DFT results

gas-phase WO2Cl2···Ga(CH3)3 adduct formed prior to ligand exchange to WO2(CH3)Cl and Ga(CH3)2Cl, spin multiplicity 1 | ωB97X-D3(BJ) | separation of the gallium and chlorine atoms between which the reaction forms a bond: 3.87 Å | Mayer bond order for the gallium–chlorine bond established in the course of the reaction: 0.00